When Ti12Ga8PN3 (space group R32, rhombohedral) (spin polarisation off) is calculated with r²SCAN, the cell volume per atom is 14.0 Å³/atom.
We ran r²SCAN on a neutral Ga vacancy (V_Ga) in NaAu6Ga4 (space group P-6m2, hexagonal) and found that its net magnetic moment of the vacancy supercell relative to the pristine supercell is 0.00 μB.
We ran HSEsol on Cd8Si8Sb15P (space group C2, monoclinic) and found that its cell volume per atom is 28.7 Å³/atom.
When ScNiGe (space group Pnma, orthorhombic) (element: Ni, temperature: 1200, vacancies: 2) is calculated with PET-MAD, by classical dynamics (remark: an upper limit), the log₁₀ D*(Ni) (value or upper bound, 1200 K, 2% Ni vacancies, uMLIP MD) is -8.30 cm²/s.
When B1 HfN is calculated with r2SCAN+rVV10, the magnetization M is 0.00 Bohr magnetons per atom.
When Ba2TaNb4O9 (space group P4/mmm) is calculated with r²SCAN, the crystal elongation from the Wulff construction is 1, the equilibrium crystal shape (ECS) flatness is 1.17, the largest {hkl} Wulff area fraction is 35 %, the average surface energy γ_avg of the Wulff particle is 1.36 J m⁻², the formation energy of a 5-nanometer particle is -2.690 eV/atom and the particle sphericity from the Wulff construction is 0.89.
When Sr2PbO4 (space group Pbam) is calculated with r²SCAN, the conduction-band effective mass is 0.41 m0.
We ran r2SCAN, harmonic on ThGe2 (space group Cmcm, orthorhombic) and found that its min. optical phonon freq. at Γ (DFT-r2SCAN, neg. if imag.) is -54 cm⁻¹, its maximum Γ-point phonon frequency ω_max (r²SCAN, no non-analytic term correction) is 214 cm⁻¹, its r2SCAN frequency of the softest cell-doubling mode (imaginary shown as negative) is -71 cm⁻¹, its r2SCAN imaginary soft-mode frequency (most negative value, 0 if none) is -71 cm⁻¹ and its highest phonon frequency calculated with r2SCAN is 223 cm⁻¹.